r2SCAN ΔSCF on r2SCAN+rVV10 geometries gives a C atom (in a molecule with no bond to the surface; bonded to 2 H and 2 C) of intact adsorbed (2,4-dimethylpentadienyl)(ethylcyclopentadienyl)ruthenium on hydroxylated α-cristobalite SiO2(101) (single silanols, 4.9 OH/nm²) (coverage 0.61 per nm²) (remark: not checked against measurements) a core-level C 1s binding-energy shift (relative to C bonded to 2 H and 2 C in gaseous Ru(EtCp)(dmpd)) of 0.04 eV, an initial-state part of the C 1s shift (relative to C bonded to 2 H and 2 C in gaseous Ru(EtCp)(dmpd)) of 0.55 eV and a final-state (screening) part of the C 1s shift (relative to C bonded to 2 H and 2 C in gaseous Ru(EtCp)(dmpd)) of -0.51 eV.